DFT results

formula	space group	case	method	remark	top zone-centre optical mode [cm-1]
Sn2Rb2O3	R-3m, #166	at the lattice parameters of K2Sn2O3	SevenNet-0 (machine-learned potential)	without LO-TO splitting	596
V2HfO6	C222, #21	-	PET-OMat-S (machine-learned potential)	without LO-TO splitting	955